DFT results

Crystal; Space group; System; Functional; Remark; Result
ZrTiSe3Te; No. 8; -; PBEsol+DMFT; -; "maximum dynamically screened moment of a d shell in the paramagnetic state 0.079 μ_B; maximum equal-time d-shell moment 1.485 μ_B; quasiparticle mass enhancement factor m*/m_b 1.088"
Fe7Ni; Pmmm; -0.75% biaxial strain in the (001) plane; PBEsol+DMFT; -; "maximum dynamically screened moment of a d shell in the paramagnetic state 2.183 μ_B; maximum equal-time d-shell moment 2.551 μ_B"
Al4Ru2CoCu; No. 38; same cell size and shape as Ti4Ru2CoCu; PBEsol+DMFT; -; "maximum dynamically screened moment of a d shell in the paramagnetic state 0.277 μ_B; maximum equal-time d-shell moment 1.396 μ_B; quasiparticle mass enhancement factor m*/m_b 1.385"
GeCrF6; No. 166; same cell size and shape as GeWF6; PBEsol+DMFT; -; "maximum dynamically screened moment of a d shell in the paramagnetic state 3.918 μ_B; maximum equal-time d-shell moment 3.941 μ_B"
ErCoC; P42/mmc; +1.6% uniaxial strain along [100]; PBEsol+DMFT; -; "maximum dynamically screened moment of a d shell in the paramagnetic state 0.663 μ_B; maximum equal-time d-shell moment 1.555 μ_B; quasiparticle mass enhancement factor m*/m_b 2.147"
CoNiPt2; No. 47; Pmmm-type order, 17% pairs of dissimilar atoms; PBEsol+DMFT; -; "maximum dynamically screened moment of a d shell in the paramagnetic state 1.249 μ_B; maximum equal-time d-shell moment 1.792 μ_B; quasiparticle mass enhancement factor m*/m_b 2.322"
Sc2Ni2Zn; No. 71; -; PBEsol+DMFT; -; "maximum dynamically screened moment of a d shell in the paramagnetic state 0.020 μ_B; maximum equal-time d-shell moment 0.987 μ_B; quasiparticle mass enhancement factor m*/m_b 1.081"
TaMo3; Immm; -; PBEsol+DMFT; -; "maximum dynamically screened moment of a d shell in the paramagnetic state 0.083 μ_B; maximum equal-time d-shell moment 1.756 μ_B; quasiparticle mass enhancement factor m*/m_b 1.075"
Ni3AuC; No. 221; same cell size and shape as Ni3AuO; PBEsol+DMFT; -; "maximum dynamically screened moment of a d shell in the paramagnetic state 0.213 μ_B; maximum equal-time d-shell moment 1.063 μ_B; quasiparticle mass enhancement factor m*/m_b 1.619"
PdAl2Br4Cl2; No. 139; -; PBEsol+DMFT; -; "maximum dynamically screened moment of a d shell in the paramagnetic state 0.086 μ_B; maximum equal-time d-shell moment 0.986 μ_B; quasiparticle mass enhancement factor m*/m_b 1.034"
PdPtNi2Ge2; P4mm; -; PBEsol+DMFT; -; "maximum dynamically screened moment of a d shell in the paramagnetic state 0.019 μ_B; maximum equal-time d-shell moment 0.965 μ_B; quasiparticle mass enhancement factor m*/m_b 1.120"
TaCo2Al5; I4/mmm; at 6 GPa; PBEsol+DMFT; -; "maximum dynamically screened moment of a d shell in the paramagnetic state 0.076 μ_B; maximum equal-time d-shell moment 1.290 μ_B; quasiparticle mass enhancement factor m*/m_b 1.271"
Sc3Ru2Ga; No. 123; -1% equibiaxial strain in (001); PBEsol+DMFT; -; "maximum dynamically screened moment of a d shell in the paramagnetic state 0.019 μ_B; maximum equal-time d-shell moment 1.437 μ_B; quasiparticle mass enhancement factor m*/m_b 1.050"
Cr2AgN; No. 59; -; PBEsol+DMFT; not the ground state; "maximum dynamically screened moment of a d shell in the paramagnetic state 3.048 μ_B; maximum equal-time d-shell moment 3.411 μ_B"
HfNbInC; No. 164; -; PBEsol+DMFT; -; "maximum dynamically screened moment of a d shell in the paramagnetic state 0.000 μ_B; maximum equal-time d-shell moment 1.703 μ_B; quasiparticle mass enhancement factor m*/m_b 1.050"
C14H20MnN2O10; No. 2; -; PBEsol+DMFT; -; "maximum dynamically screened moment of a d shell in the paramagnetic state 4.870 μ_B; maximum equal-time d-shell moment 4.883 μ_B"
Co2ZrSi2; No. 139; -; PBEsol+DMFT; -; "maximum dynamically screened moment of a d shell in the paramagnetic state 0.120 μ_B; maximum equal-time d-shell moment 1.354 μ_B; quasiparticle mass enhancement factor m*/m_b 1.229"
Hf2TiO5; No. 36; external pressure of 8 GPa; PBEsol+DMFT; doubtful: the cells may differ in a second way, such as a distortion that only some of them made, so their differences needn't come from the stated change; "maximum dynamically screened moment of a d shell in the paramagnetic state 1.752 μ_B; maximum equal-time d-shell moment 1.973 μ_B"
Sr2RhPt3Si4; No. 115; -; PBEsol+DMFT; -; "maximum dynamically screened moment of a d shell in the paramagnetic state 0.130 μ_B; maximum equal-time d-shell moment 1.155 μ_B; quasiparticle mass enhancement factor m*/m_b 1.052"
Heusler Co2MnGa; Fm-3m; -; PBEsol+DMFT; -; "maximum dynamically screened moment of a d shell in the paramagnetic state 3.238 μ_B; maximum equal-time d-shell moment 3.461 μ_B"
SnNbMoS6; No. 156; -; PBEsol+DMFT; -; "maximum dynamically screened moment of a d shell in the paramagnetic state 0.252 μ_B; maximum equal-time d-shell moment 1.853 μ_B; quasiparticle mass enhancement factor m*/m_b 1.164"
Mn6AlGe; No. 187; -; PBEsol+DMFT; not the ground state; "maximum dynamically screened moment of a d shell in the paramagnetic state 3.098 μ_B; maximum equal-time d-shell moment 3.375 μ_B"
Ni7Pd2; No. 162; -; PBEsol+DMFT; -; "maximum dynamically screened moment of a d shell in the paramagnetic state 0.417 μ_B; maximum equal-time d-shell moment 1.047 μ_B; quasiparticle mass enhancement factor m*/m_b 2.539"
LiRhCo2C; No. 123; -; PBEsol+DMFT; -; "maximum dynamically screened moment of a d shell in the paramagnetic state 0.798 μ_B; maximum equal-time d-shell moment 1.552 μ_B; quasiparticle mass enhancement factor m*/m_b 2.666"
PtCoAl; P63/mmc; -; PBEsol+DMFT; -; "maximum dynamically screened moment of a d shell in the paramagnetic state 0.528 μ_B; maximum equal-time d-shell moment 1.444 μ_B; quasiparticle mass enhancement factor m*/m_b 1.839"
NaCrTe2; No. 166; same cell size and shape as AgCrTe2; PBEsol+DMFT; -; "maximum dynamically screened moment of a d shell in the paramagnetic state 3.329 μ_B; maximum equal-time d-shell moment 3.534 μ_B"
Mo3Se2Te4; No. 187; -; PBEsol+DMFT; -; "maximum dynamically screened moment of a d shell in the paramagnetic state 0.056 μ_B; maximum equal-time d-shell moment 1.779 μ_B"
Ag2CuF4; Cmce; +1% biaxial strain in the (001) plane; PBEsol+DMFT; -; "maximum dynamically screened moment of a d shell in the paramagnetic state 0.938 μ_B; maximum equal-time d-shell moment 0.980 μ_B"
NiGaSe2; No. 115; external pressure of 3 GPa; PBEsol+DMFT; -; "maximum dynamically screened moment of a d shell in the paramagnetic state 0.872 μ_B; maximum equal-time d-shell moment 1.033 μ_B"
BaSrNi2Zn2Ge4; No. 21; external pressure of 4 GPa; PBEsol+DMFT; -; "maximum dynamically screened moment of a d shell in the paramagnetic state 0.080 μ_B; maximum equal-time d-shell moment 0.966 μ_B; quasiparticle mass enhancement factor m*/m_b 1.198"
Cu3Au-type VPt3; -; external pressure of 3 GPa; PBEsol+DMFT; -; "maximum dynamically screened moment of a d shell in the paramagnetic state 1.281 μ_B; maximum equal-time d-shell moment 2.183 μ_B; quasiparticle mass enhancement factor m*/m_b 2.016"
NiGa2S4; C2/m; -1.5% biaxial strain in the (001) plane; PBEsol+DMFT; -; "maximum dynamically screened moment of a d shell in the paramagnetic state 1.159 μ_B; maximum equal-time d-shell moment 1.376 μ_B"